## LaNiPtAl (R3m)
r2SCAN results
average atomic basin volume of lanthanum from Bader analysis: 22.4 Å3
average atomic basin volume of nickel from Bader analysis: 19.2 Å3
average atomic basin volume of platinum from Bader analysis: 28.7 Å3
average atomic basin volume of aluminum from Bader analysis: 9.0 Å3

## Ba3CuSn3 (#12)
r2SCAN results
average atomic basin volume of barium from Bader analysis: 31.5 Å3
average atomic basin volume of copper from Bader analysis: 25.0 Å3
average atomic basin volume of tin from Bader analysis: 43.1 Å3

## YSc2Rh4Zn (#166)
r2SCAN results
average atomic basin volume of yttrium from Bader analysis: 13.3 Å3
average atomic basin volume of scandium from Bader analysis: 10.1 Å3
average atomic basin volume of rhodium from Bader analysis: 21.4 Å3
average atomic basin volume of zinc from Bader analysis: 12.8 Å3

## Zr2CuAg (#99)
r2SCAN results
average atomic basin volume of zirconium from Bader analysis: 17.8 Å3
average atomic basin volume of copper from Bader analysis: 17.0 Å3
average atomic basin volume of silver from Bader analysis: 20.9 Å3

## Sr2Mg3F10 (C2/m)
r2SCAN results
average atomic basin volume of strontium from Bader analysis: 16.6 Å3
average atomic basin volume of magnesium from Bader analysis: 4.3 Å3
average atomic basin volume of fluorine from Bader analysis: 13.6 Å3

## Co2Rh4Ir3 (#12)
r2SCAN results
average atomic basin volume of cobalt from Bader analysis: 9.8 Å3
average atomic basin volume of rhodium from Bader analysis: 13.6 Å3
average atomic basin volume of iridium from Bader analysis: 15.5 Å3

## MgHfZn17 (#160)
r2SCAN results
average atomic basin volume of magnesium from Bader analysis: 7.1 Å3
average atomic basin volume of hafnium from Bader analysis: 17.0 Å3
average atomic basin volume of zinc from Bader analysis: 15.2 Å3

## PbAs2I8 (#2)
r2SCAN+rVV10 results
average atomic basin volume of lead from Bader analysis: 26.4 Å3
average atomic basin volume of arsenic from Bader analysis: 20.8 Å3
average atomic basin volume of iodine from Bader analysis: 46.2 Å3

## YHf2Ir3 (#123)
r2SCAN results
average atomic basin volume of yttrium from Bader analysis: 14.6 Å3
average atomic basin volume of hafnium from Bader analysis: 11.9 Å3
average atomic basin volume of iridium from Bader analysis: 23.9 Å3

## C3H10CaCl2N2O4 (#2)
r2SCAN+rVV10 results
average atomic basin volume of calcium from Bader analysis: 12.3 Å3
average atomic basin volume of carbon from Bader analysis: 6.5 Å3
average atomic basin volume of oxygen from Bader analysis: 18.2 Å3
average atomic basin volume of nitrogen from Bader analysis: 16.9 Å3
average atomic basin volume of hydrogen from Bader analysis: 3.2 Å3
average atomic basin volume of chlorine from Bader analysis: 33.9 Å3

## Ba2Mn(HPO4)2(H2PO4)2 (#14)
r2SCAN+U results
average atomic basin volume of barium from Bader analysis: 24.1 Å3
average atomic basin volume of manganese from Bader analysis: 10.3 Å3
average atomic basin volume of hydrogen from Bader analysis: 1.3 Å3
average atomic basin volume of phosphorus from Bader analysis: 2.8 Å3
average atomic basin volume of oxygen from Bader analysis: 15.7 Å3

## CaAl2Si6O16 (#1)
r2SCAN results
average atomic basin volume of calcium from Bader analysis: 13.4 Å3
average atomic basin volume of aluminum from Bader analysis: 3.5 Å3
average atomic basin volume of silicon from Bader analysis: 2.8 Å3
average atomic basin volume of oxygen from Bader analysis: 18.6 Å3

## BaSr2Pd2 (#36)
r2SCAN+rVV10 results
average atomic basin volume of barium from Bader analysis: 36.4 Å3
average atomic basin volume of strontium from Bader analysis: 31.7 Å3
average atomic basin volume of palladium from Bader analysis: 34.4 Å3

## Sc2AuC (P63/mmc)
r2SCAN results
average atomic basin volume of scandium from Bader analysis: 10.3 Å3
average atomic basin volume of gold from Bader analysis: 28.3 Å3
average atomic basin volume of carbon from Bader analysis: 18.0 Å3

## La2AlSn2 (#12)
r2SCAN results
average atomic basin volume of lanthanum from Bader analysis: 25.9 Å3
average atomic basin volume of aluminum from Bader analysis: 19.0 Å3
average atomic basin volume of tin from Bader analysis: 38.3 Å3

## Zr11Sb18 (#122)
r2SCAN results
average atomic basin volume of zirconium from Bader analysis: 16.0 Å3
average atomic basin volume of antimony from Bader analysis: 29.3 Å3

## Y3Ru4Ga4 (#217)
r2SCAN results
average atomic basin volume of yttrium from Bader analysis: 17.4 Å3
average atomic basin volume of ruthenium from Bader analysis: 20.9 Å3
average atomic basin volume of gallium from Bader analysis: 19.7 Å3

## NiCu (#59)
r2SCAN results
average atomic basin volume of nickel from Bader analysis: 10.9 Å3
average atomic basin volume of copper from Bader analysis: 10.9 Å3

## La3Ge7 (#65)
r2SCAN results
average atomic basin volume of lanthanum from Bader analysis: 21.8 Å3
average atomic basin volume of germanium from Bader analysis: 24.4 Å3

## SrAsSe2F (P4/nmm)
r2SCAN+rVV10 results
average atomic basin volume of strontium from Bader analysis: 16.5 Å3
average atomic basin volume of arsenic from Bader analysis: 19.4 Å3
average atomic basin volume of selenium from Bader analysis: 30.0 Å3
average atomic basin volume of fluorine from Bader analysis: 13.3 Å3

## V8Ga2C3N3 (P-3m1)
r2SCAN results
average atomic basin volume of vanadium from Bader analysis: 8.5 Å3
average atomic basin volume of gallium from Bader analysis: 18.0 Å3
average atomic basin volume of carbon from Bader analysis: 10.4 Å3
average atomic basin volume of nitrogen from Bader analysis: 10.2 Å3

## FePt6In (#123)
r2SCAN results
average atomic basin volume of iron from Bader analysis: 9.5 Å3
average atomic basin volume of platinum from Bader analysis: 16.9 Å3
average atomic basin volume of indium from Bader analysis: 12.8 Å3

## La2BC2 (#139)
r2SCAN results
average atomic basin volume of lanthanum from Bader analysis: 21.3 Å3
average atomic basin volume of boron from Bader analysis: 6.3 Å3
average atomic basin volume of carbon from Bader analysis: 18.9 Å3

## Ca2RhPd (P4/mmm)
r2SCAN results
average atomic basin volume of calcium from Bader analysis: 12.9 Å3
average atomic basin volume of rhodium from Bader analysis: 28.3 Å3
average atomic basin volume of palladium from Bader analysis: 27.4 Å3

## Cs2HgSn3Br8 (#160)
r2SCAN+rVV10 results
average atomic basin volume of cesium from Bader analysis: 40.6 Å3
average atomic basin volume of mercury from Bader analysis: 47.5 Å3
average atomic basin volume of tin from Bader analysis: 23.7 Å3
average atomic basin volume of bromine from Bader analysis: 41.9 Å3

## Ti3FeCo2 (P4/mmm)
r2SCAN results
average atomic basin volume of titanium from Bader analysis: 9.9 Å3
average atomic basin volume of iron from Bader analysis: 16.6 Å3
average atomic basin volume of cobalt from Bader analysis: 16.8 Å3

## K2YPuTe4 (#10)
r2SCAN+rVV10 results
average atomic basin volume of potassium from Bader analysis: 22.3 Å3
average atomic basin volume of yttrium from Bader analysis: 16.8 Å3
average atomic basin volume of plutonium from Bader analysis: 23.4 Å3
average atomic basin volume of tellurium from Bader analysis: 50.4 Å3

## La2Ir3ZnSn4 (P-4m2)
r2SCAN results
average atomic basin volume of lanthanum from Bader analysis: 22.7 Å3
average atomic basin volume of iridium from Bader analysis: 26.2 Å3
average atomic basin volume of zinc from Bader analysis: 16.6 Å3
average atomic basin volume of tin from Bader analysis: 20.6 Å3

## KHgScF6 (#163)
r2SCAN results
average atomic basin volume of potassium from Bader analysis: 20.9 Å3
average atomic basin volume of mercury from Bader analysis: 19.5 Å3
average atomic basin volume of scandium from Bader analysis: 8.2 Å3
average atomic basin volume of fluorine from Bader analysis: 17.6 Å3

## MgSbO2Br (#11)
r2SCAN+rVV10 results
average atomic basin volume of magnesium from Bader analysis: 5.4 Å3
average atomic basin volume of antimony from Bader analysis: 18.9 Å3
average atomic basin volume of oxygen from Bader analysis: 14.7 Å3
average atomic basin volume of bromine from Bader analysis: 33.4 Å3

## LaMgNiGa2 (#44)
r2SCAN results
average atomic basin volume of lanthanum from Bader analysis: 23.1 Å3
average atomic basin volume of magnesium from Bader analysis: 6.8 Å3
average atomic basin volume of nickel from Bader analysis: 22.0 Å3
average atomic basin volume of gallium from Bader analysis: 23.5 Å3

## Tl4CeS4 (#12)
r2SCAN+rVV10 results
average atomic basin volume of thallium from Bader analysis: 30.1 Å3
average atomic basin volume of cerium from Bader analysis: 18.6 Å3
average atomic basin volume of sulfur from Bader analysis: 27.8 Å3